{"formula": "Te-I", "case": "I substitutional (I_Te)", "xc": "r²SCAN+rVV10", "d_min(I–Te), q = +1 [Å]": 3.07, "I dopant offset from the lattice site at q = +1 [Å]": 0.31}